DFT results

Sn2Ge4Te3S3 (space group Pm) by r2SCAN (remark: doubtful: it includes the strain energy of another functional's geometry) => excess enthalpy over a mechanical mixture of P21/m SnGe2Te3 and P21/m SnGe2S3 18.53 meV per atom